Mo(CO)6 adsorbed on a full inhibitor layer of acetic acid (bound by AcOH + NH2* → C2H3O2* + NH3; 4.3 per nm²) on amorphous Si3N4 with 4.3 NH2 and 4.3 NH per nm² (1.16 nm² cell) was studied in transition-state theory on ωB97M-V//r2SCAN+rVV10 (remark: not checked against measurements; one patch of a glass that a learned potential made; the slab has a lower form; with estimated vibrations), where its activation energy of non-dissociative desorption at 250 °C (Arrhenius) equals 0.56 eV, its log10 of the rate coefficient for molecular desorption in s⁻¹ at 150 °C equals 9.7, its log10 of the rate coefficient for molecular desorption in s⁻¹ at 250 °C equals 11.0 and its log10 of the rate coefficient for molecular desorption in s⁻¹ at 350 °C equals 11.8.
A substitutional Pt dopant in diamond-cubic germanium was studied in r2SCAN with HSE06 band edges (remark: an unsure finite-size correction; this method missed its lab check on levels), where its zero-phonon transition energy for hole capture by the q = -1 defect equals 0.48 eV.
An H atom (neighbours Ga at 2.18 Å (which has 4 O); nearest O at 2.46 and 2.51 Å) with the most spin in its sphere at interstitial H (charge 0; as H on metal; nearest metals Ga at 2.2 Å, Ga at 2.9 Å, In at 3.1 Å, Ga at 3.3 Å and Ga at 3.3 Å) in amorphous indium gallium oxide with an atomic In:Ga ratio of 1:5 was studied in LAK on r2SCAN geometries (remark: a learned potential made the glass; the structure isn't a minimum in HSE06; this form is never the stable one in HSE06), where its ¹H isotropic hyperfine coupling constant equals 1327 MHz, its weakest principal hyperfine coupling to the hydrogen-1 nucleus equals 1322 MHz, its ¹H hyperfine interaction along the principal axis of second-strongest coupling equals 1325 MHz and its A_max(¹H) (hyperfine principal value of largest magnitude) equals 1333 MHz.
tetragonal SnO2 (P42/mnm) with 4.17% of the Sn atoms replaced by Ta (1.1×10²¹ cm⁻³) (periodic array of neutral dopants, at the undoped r2SCAN lattice, site symmetry mmm) was studied in DFT (r2SCAN) (remark: not checked against measurements), where its ⟨dNN⟩ around Ta equals 1.997 Å, its shortest Ta nearest-neighbor distance equals 1.993 Å, its largest distance from Ta to a nearest neighbor equals 2.004 Å, its Ta off-center displacement equals 0.00 Å and its mean radius R1 of the replaced atom's first coordination shell in the dopant-free host equals 2.064 Å.
A Mo atom (in ClMoO2; bonded to 2 O and Cl, and to 2 O of the surface) of the adsorbed product of the step MoO2Cl2 → MoO2Cl* + Cl* on bare hexagonal La2O3(0001) (coverage 0.83 per nm²) was studied in r2SCAN on r2SCAN+rVV10 geometries (remark: the product may have lower forms), where its Bader effective charge of molybdenum in the ground state equals 2.61 e.
Within TASK, an O vacancy with added H near the interface of amorphous SiO2 on amorphous InGaZnO4 (model 2) (1.3 Å into the amorphous InGaZnO4 from interface 2) (remark: one site in one model; the glass itself may hold the carrier; the passivant doesn't stay bonded at the defect; its depth differs with its charge; the same calculation in HSE06 missed its lab check) is found to have an ε(+3/+1) − E_VBM, a-InGaZnO4 of 2.10 eV.
A Zn atom (bonded to 5 O at 1.98 to 2.20 Å) in amorphous indium zinc oxide with an atomic In:Zn ratio of 1:2 (defect-free quenched configuration #2) was studied in r2SCAN with semicore states (remark: such values missed their lab check; a learned potential made the glass; the sign means little, as η is near 1), where its zinc-67 quadrupolar coupling C_Q equals 14.2 MHz.
aqueous [SnF3(OH)(H2O)2] (octahedral, singlet) was studied in B3LYP-D4/C-PCM with no outer waters, where its shortest Sn–F bond distance equals 1.979 Å, its Sn–F bond length (max) equals 1.985 Å, its Sn–O(hydroxide) bond distance equals 1.992 Å, its shortest Sn–O(water) distance equals 2.210 Å and its d_max(Sn–OH2) equals 2.216 Å.
Within r2SCAN+rVV10, the band of the Ge-H stretch of GeH bonded to Ge and two Si (one mode per cell) at the reacting site after the step SnH4(g) → SnH3* + H* (at the two atoms of one dimer (bare Ge and bare Ge)) on otherwise H-terminated Si(001)-2×1 (2.4 nm² supercell) (remark: the product may have lower forms) is found to have a d_avg of the bonds involved in the stretching mode of 1.539 Å and an interatomic force constant along the bond axis, from the Cartesian Hessian of 15.1 eV/Å².
Within LAK on r2SCAN geometries, an O atom (bonded to 1 In and 3 Zn at 1.99 to 2.08 Å) in amorphous indium zinc oxide with an atomic In:Zn ratio of 1:5 (defect-free quenched configuration #1) (remark: such values missed their lab check; a learned potential made the glass) is found to have a NQCC C_Q for ¹⁷O of -2.53 MHz.
An O atom (bonded to 1 In and 2 Ga; 2.68 Å from the defect) at interstitial H (charge +1; as a hydroxyl; nearest metals Zn at 2.6 Å, In at 2.6 Å, In at 2.7 Å, Ga at 3.4 Å and Ga at 3.4 Å) in amorphous InGaZnO4 (cooled at 270 K/ps) was studied in DFT (r2SCAN) (remark: not checked against measurements; a learned potential made the glass; without the cell's charged background, about 0.2 eV higher per unit of positive charge; with the core hole its sign may differ), where its initial-state oxygen 1s core-electron binding energy minus its mean value in the film without defects equals 0.07 eV and its initial-state contribution to the O 1s binding energy shift, referenced to the same atom with no defect present equals 0.11 eV.
a free pair of neutral strontium and rhenium atoms (lowest-energy state found, with respect to the isolated atoms) was studied in scalar-relativistic ωB97M-V (remark: not checked against measurements), where its potential energy of interaction with the atoms 0.8 Å apart equals 598.5 eV, its potential energy of interaction with the atoms 0.9 Å apart equals 368.0 eV and its potential energy of interaction with the atoms 1 Å apart equals 229.5 eV.
Within ωB97M-V//ωB97X-D3(BJ), the vapor-phase reaction of Cu(acac)2 with AlH3 to form CuH(acac) and AlH2(acac) (acac: acetylacetonate) (remark: not checked against measurements; a far lower saddle may exist) is found to have a transition-state enthalpy at 298 K (relative to the separated reactants, doublet path, step 2 of 2) of -114.1 kJ/mol.
Within detailed balance with unit sticking on optB88-vdW//rev-vdW-DF2, CH3CCH on the Si-terminated (110) surface of Mo3Si (remark: the same calculation in rev-vdW-DF2 missed its lab check on binding energies) is found to have a log10 k_des (s⁻¹) at 200 °C of -4.6, a log10 k_des (s⁻¹) at 300 °C of -0.8 and a log10 k_des (s⁻¹) at 400 °C of 1.9.
Mg replacing Al neighboring an interstitial H atom in α-aluminium oxide (charge +2, spin 1, about C1 symmetry, nucleus: O with 4 Al at 1.88 to 2.03 Å, 4.47 Å from the atom with the most spin) was studied in PBEsol on HSE06 geometries, where its ¹⁷O Fermi contact term equals -7.44 MHz, its uniaxial hyperfine constant b of the oxygen-17 nucleus (A∥ = a + 2b) equals -15.1 MHz, its ¹⁷O NQCC equals -1.41 MHz and its net spin within the atom's Voronoi cell equals 0.187 electrons.
Al(C2H5)2F* → Al(C2H5)2* + F* on the Al-terminated Al3Ti(110) surface was studied in r2SCAN+rVV10//rev-vdW-DF2 (remark: this method puts whole depositions too far uphill), where its reaction energy at infinite separation of the adsorbed species equals 0.29 eV.